{"formula": "Hf(NEtMe)4 adsorbed on bare GaN(10-10)", "case": "molecular adsorption, coverage 0.55 nm⁻²", "xc": "r²SCAN+rVV10", "remark": "partly dissociated, with a bond stretched by over 18%", "slab deformation energy [eV]": 0.93, "E(adsorbate in adsorbed geometry) − E(relaxed free adsorbate) [eV]": 3.43, "interaction energy of the strained adsorbate and surface in the distortion/interaction analysis [eV]": -8.93, "nonlocal dispersion contribution to the adsorption energy [eV]": -1.26}
{"formula": "SiH3(NiPr2) on unpassivated GaAs(110)", "case": "molecular adsorption, coverage 0.74 nm⁻²", "xc": "r²SCAN+rVV10", "slab deformation energy [eV]": 0.07, "E(adsorbate in adsorbed geometry) − E(relaxed free adsorbate) [eV]": 0.08, "interaction energy of the strained adsorbate and surface in the distortion/interaction analysis [eV]": -0.98, "nonlocal dispersion contribution to the adsorption energy [eV]": -0.37}
{"formula": "InMe3 adsorbed on AlN(0001), with three F for every four top Al atoms", "case": "coverage 1.00 per nm², intact", "xc": "r²SCAN+rVV10", "remark": "partly dissociated, with a bond stretched by over 18%; the slab has an unscreened polarization field; at best metastable, as a reacted form is lower in r2SCAN+rVV10; a bond of the surface opens", "slab deformation energy [eV]": 1.68, "E(adsorbate in adsorbed geometry) − E(relaxed free adsorbate) [eV]": 3.07, "interaction energy of the strained adsorbate and surface in the distortion/interaction analysis [eV]": -7.37, "nonlocal dispersion contribution to the adsorption energy [eV]": -0.43}
{"formula": "Ru(EtCp)2 adsorbed on bare monoclinic HfO2(001)", "case": "molecular adsorption, coverage 0.95 nm⁻²", "xc": "r²SCAN+rVV10", "remark": "partly dissociated, with a bond stretched by over 18%; the surface is metastable, as it has a lower form; a bond of the surface opens", "slab deformation energy [eV]": 1.41, "E(adsorbate in adsorbed geometry) − E(relaxed free adsorbate) [eV]": 3.30, "interaction energy of the strained adsorbate and surface in the distortion/interaction analysis [eV]": -6.02, "nonlocal dispersion contribution to the adsorption energy [eV]": -1.00}
{"formula": "Si(OEt)4 adsorbed on fluorinated bixbyite Y2O3(111), with 3.1 bridging F per nm²", "case": "molecular adsorption, coverage 0.52 nm⁻²", "xc": "r²SCAN+rVV10", "slab deformation energy [eV]": 0.80, "E(adsorbate in adsorbed geometry) − E(relaxed free adsorbate) [eV]": 3.80, "interaction energy of the strained adsorbate and surface in the distortion/interaction analysis [eV]": -7.21, "nonlocal dispersion contribution to the adsorption energy [eV]": -0.85}
{"formula": "Ta(NMe2)5 adsorbed on hydroxylated wurtzite ZnO(10-10), with 3.0 terminal OH, 3.0 bridging OH and 3.0 H2O per nm²", "case": "molecular adsorption, coverage 0.75 nm⁻²", "xc": "r²SCAN+rVV10", "remark": "the gap nearly closes, so it's sensitive to the cell and method; at best metastable, as a reacted form is lower in r2SCAN+rVV10", "slab deformation energy [eV]": 0.54, "E(adsorbate in adsorbed geometry) − E(relaxed free adsorbate) [eV]": 0.78, "interaction energy of the strained adsorbate and surface in the distortion/interaction analysis [eV]": -2.41, "nonlocal dispersion contribution to the adsorption energy [eV]": -0.94}
{"formula": "CF2 adsorbed on H-terminated Ge(111), with one H on each top Ge atom", "case": "molecular adsorption, coverage 0.80 nm⁻²", "xc": "r²SCAN+rVV10", "remark": "at best metastable, as a reacted form is lower in r2SCAN+rVV10", "slab deformation energy [eV]": 0.46, "E(adsorbate in adsorbed geometry) − E(relaxed free adsorbate) [eV]": 0.05, "interaction energy of the strained adsorbate and surface in the distortion/interaction analysis [eV]": -0.79, "nonlocal dispersion contribution to the adsorption energy [eV]": -0.13, "adsorption ΔZPE [eV]": 0.06, "ω_max of the adsorbate (harmonic) [cm⁻¹]": 1160}
{"formula": "InMe3 adsorbed on chlorinated α-Al2O3(0001), with 5.1 terminal Cl and 5.1 bridging OH per nm²", "case": "molecular adsorption, coverage 0.73 nm⁻²", "xc": "r²SCAN+rVV10", "remark": "at best metastable, as a reacted form is lower in r2SCAN+rVV10", "slab deformation energy [eV]": 0.40, "E(adsorbate in adsorbed geometry) − E(relaxed free adsorbate) [eV]": 0.12, "interaction energy of the strained adsorbate and surface in the distortion/interaction analysis [eV]": -1.05, "nonlocal dispersion contribution to the adsorption energy [eV]": -0.37}
{"formula": "ZrCl4 adsorbate on the clean (111) surface of gold", "case": "molecular adsorption, coverage 0.86 nm⁻²", "xc": "r²SCAN+rVV10", "remark": "the real surface's reconstruction is left out", "slab deformation energy [eV]": 0.04, "E(adsorbate in adsorbed geometry) − E(relaxed free adsorbate) [eV]": 1.61, "interaction energy of the strained adsorbate and surface in the distortion/interaction analysis [eV]": -2.43, "nonlocal dispersion contribution to the adsorption energy [eV]": -0.66, "adsorption ΔZPE [eV]": 0.00, "ω_max of the adsorbate (harmonic) [cm⁻¹]": 395}
{"formula": "B2H6 adsorbed on chlorinated rutile TiO2(110), with 2.6 terminal Cl and 2.6 bridging Cl per nm²", "case": "coverage 0.87 per nm², intact", "xc": "r²SCAN+rVV10", "remark": "at best metastable, as a reacted form is lower in r2SCAN+rVV10", "slab deformation energy [eV]": 0.05, "E(adsorbate in adsorbed geometry) − E(relaxed free adsorbate) [eV]": 0.02, "interaction energy of the strained adsorbate and surface in the distortion/interaction analysis [eV]": -0.74, "nonlocal dispersion contribution to the adsorption energy [eV]": -0.31}
{"formula": "SiH3(NMe2) adsorbed on hydroxylated monoclinic ZrO2(-111), with 2.3 terminal OH, 2.3 bridging OH and 2.3 H2O per nm²", "case": "coverage 0.75 per nm², intact", "xc": "r²SCAN+rVV10", "slab deformation energy [eV]": 2.16, "E(adsorbate in adsorbed geometry) − E(relaxed free adsorbate) [eV]": 2.73, "interaction energy of the strained adsorbate and surface in the distortion/interaction analysis [eV]": -5.92, "nonlocal dispersion contribution to the adsorption energy [eV]": -0.53}
{"formula": "SiH2I2 adsorbate on the clean (100) surface of copper", "case": "molecular adsorption, coverage 0.99 nm⁻²", "xc": "r²SCAN+rVV10", "remark": "at best metastable, as a reacted form is lower in r2SCAN+rVV10", "slab deformation energy [eV]": 0.08, "E(adsorbate in adsorbed geometry) − E(relaxed free adsorbate) [eV]": 1.82, "interaction energy of the strained adsorbate and surface in the distortion/interaction analysis [eV]": -3.41, "nonlocal dispersion contribution to the adsorption energy [eV]": -0.55, "adsorption ΔZPE [eV]": -0.08, "ω_max of the adsorbate (harmonic) [cm⁻¹]": 1441}
{"formula": "Si2Cl6 adsorbed on fluorinated rutile SnO2(110), with 4.7 terminal F and 4.7 bridging F per nm²", "case": "coverage 0.78 per nm², intact", "xc": "r²SCAN+rVV10", "remark": "at best metastable, as a reacted form is lower in r2SCAN+rVV10", "slab deformation energy [eV]": 0.01, "E(adsorbate in adsorbed geometry) − E(relaxed free adsorbate) [eV]": 0.11, "interaction energy of the strained adsorbate and surface in the distortion/interaction analysis [eV]": -0.76, "nonlocal dispersion contribution to the adsorption energy [eV]": -0.50}
{"formula": "O2 adsorbed on hydroxylated tetragonal SrTiO3(001), SrO-terminated, with 3.3 OH bridging two Sr and 3.3 lattice OH per nm²", "case": "molecular adsorption, coverage 0.83 nm⁻²", "xc": "r²SCAN+rVV10", "remark": "the real surface's reconstruction is left out; the surface is metastable, as it has a lower form", "slab deformation energy [eV]": 0.00, "E(adsorbate in adsorbed geometry) − E(relaxed free adsorbate) [eV]": 0.00, "interaction energy of the strained adsorbate and surface in the distortion/interaction analysis [eV]": -0.21, "nonlocal dispersion contribution to the adsorption energy [eV]": -0.11, "adsorption ΔZPE [eV]": 0.01, "ω_max of the adsorbate (harmonic) [cm⁻¹]": 1609}
{"formula": "adsorbed MoO2Cl2 on graphite(0001)", "case": "molecular adsorption, coverage 0.77 nm⁻²", "xc": "r²SCAN+rVV10", "slab deformation energy [eV]": 0.00, "E(adsorbate in adsorbed geometry) − E(relaxed free adsorbate) [eV]": 0.00, "interaction energy of the strained adsorbate and surface in the distortion/interaction analysis [eV]": -0.44, "nonlocal dispersion contribution to the adsorption energy [eV]": -0.32, "adsorption ΔZPE [eV]": 0.01, "ω_max of the adsorbate (harmonic) [cm⁻¹]": 1024}
{"formula": "AsH3 on unpassivated In0.5Ga0.5As(110)", "case": "molecular adsorption, coverage 0.69 nm⁻²", "xc": "r²SCAN+rVV10", "remark": "the alloy is an ordered stand-in", "slab deformation energy [eV]": 0.10, "E(adsorbate in adsorbed geometry) − E(relaxed free adsorbate) [eV]": 0.09, "interaction energy of the strained adsorbate and surface in the distortion/interaction analysis [eV]": -0.83, "nonlocal dispersion contribution to the adsorption energy [eV]": -0.18, "adsorption ΔZPE [eV]": 0.05, "ω_max of the adsorbate (harmonic) [cm⁻¹]": 2254}
{"formula": "Sn(NMe2)4 adsorbed on bare β-Si3N4(0001)", "case": "molecular adsorption, coverage 0.67 nm⁻²", "xc": "r²SCAN+rVV10", "remark": "the surface is metastable, as it has a lower form", "slab deformation energy [eV]": 1.91, "E(adsorbate in adsorbed geometry) − E(relaxed free adsorbate) [eV]": 3.10, "interaction energy of the strained adsorbate and surface in the distortion/interaction analysis [eV]": -10.89, "nonlocal dispersion contribution to the adsorption energy [eV]": -1.04}
{"formula": "SiMe3(NMe2) adsorbed on α-quartz SiO2(10-10) with 7.6 vicinal silanols per nm²", "case": "coverage 0.76 per nm², intact", "xc": "r²SCAN+rVV10", "remark": "at best metastable, as a reacted form is lower in r2SCAN+rVV10", "slab deformation energy [eV]": 0.60, "E(adsorbate in adsorbed geometry) − E(relaxed free adsorbate) [eV]": 0.09, "interaction energy of the strained adsorbate and surface in the distortion/interaction analysis [eV]": -1.64, "nonlocal dispersion contribution to the adsorption energy [eV]": -0.39}
{"formula": "CoCp(CO)2 adsorbed on bare β-Ga2O3(010)", "case": "coverage 0.73 per nm², intact", "xc": "r²SCAN+rVV10", "remark": "the surface is metastable, as it has a lower form; a bond of the surface opens", "slab deformation energy [eV]": 4.62, "E(adsorbate in adsorbed geometry) − E(relaxed free adsorbate) [eV]": 2.49, "interaction energy of the strained adsorbate and surface in the distortion/interaction analysis [eV]": -9.79, "nonlocal dispersion contribution to the adsorption energy [eV]": -0.56}
{"formula": "B2H6 adsorbed on Si(111), with one Cl on each top Si atom", "case": "coverage 0.87 per nm², intact", "xc": "r²SCAN+rVV10", "slab deformation energy [eV]": 0.00, "E(adsorbate in adsorbed geometry) − E(relaxed free adsorbate) [eV]": 0.00, "interaction energy of the strained adsorbate and surface in the distortion/interaction analysis [eV]": -0.19, "nonlocal dispersion contribution to the adsorption energy [eV]": -0.13}
{"formula": "adsorbed CO on rutile GeO2(110) after fluorination to 5.6 terminal plus 5.6 bridging F per nm²", "case": "molecular adsorption, coverage 0.93 nm⁻²", "xc": "r²SCAN+rVV10", "slab deformation energy [eV]": 0.00, "E(adsorbate in adsorbed geometry) − E(relaxed free adsorbate) [eV]": 0.00, "interaction energy of the strained adsorbate and surface in the distortion/interaction analysis [eV]": -0.17, "nonlocal dispersion contribution to the adsorption energy [eV]": -0.09, "adsorption ΔZPE [eV]": 0.02, "ω_max of the adsorbate (harmonic) [cm⁻¹]": 2204}
{"formula": "clean Ag(111) surface with adsorbed methanol", "case": "molecular adsorption, coverage 0.87 nm⁻²", "xc": "r²SCAN+rVV10", "slab deformation energy [eV]": 0.01, "E(adsorbate in adsorbed geometry) − E(relaxed free adsorbate) [eV]": 0.00, "interaction energy of the strained adsorbate and surface in the distortion/interaction analysis [eV]": -0.47, "nonlocal dispersion contribution to the adsorption energy [eV]": -0.20, "adsorption ΔZPE [eV]": 0.03, "ω_max of the adsorbate (harmonic) [cm⁻¹]": 3743}
{"formula": "EtOH adsorbed on hydroxylated MgO(111), with 13.1 bridging OH per nm²", "case": "molecular adsorption, coverage 1.09 nm⁻²", "xc": "r²SCAN+rVV10", "slab deformation energy [eV]": 0.20, "E(adsorbate in adsorbed geometry) − E(relaxed free adsorbate) [eV]": 0.03, "interaction energy of the strained adsorbate and surface in the distortion/interaction analysis [eV]": -0.88, "nonlocal dispersion contribution to the adsorption energy [eV]": -0.19}
{"formula": "AlMe2(OiPr) adsorbed on bare Pd(111)", "case": "coverage 0.95 per nm², intact", "xc": "r²SCAN+rVV10", "remark": "partly dissociated, with a bond stretched by over 18%", "slab deformation energy [eV]": 0.10, "E(adsorbate in adsorbed geometry) − E(relaxed free adsorbate) [eV]": 2.55, "interaction energy of the strained adsorbate and surface in the distortion/interaction analysis [eV]": -5.19, "nonlocal dispersion contribution to the adsorption energy [eV]": -0.77}